Ag2PbTe3 [Imm2] | LDA (remark: without LO-TO splitting) | highest phonon wavenumber at q = 0 (without LO–TO splitting): 161 cm⁻¹
trigonal ordered Ba0.5Sr0.5ZnOS [No. 156] | MACE-MPA-0 (machine-learned potential) | bulk modulus B: 56 GPa